orthorhombic Na3AgS2 (space group No. 72) (gap: HSE06, wavelength: 2000, thickness: 500) was studied in an independent-particle absorption spectrum (r2SCAN+rVV10, shifted to HSE06's gap) (remark: on HSE06's gap), where its absorption coefficient at 2000 nm equals 0.00 per μm, its limiting solar efficiency of a film 500 nm thick equals 0.3 % and its Abbe number equals 15.3.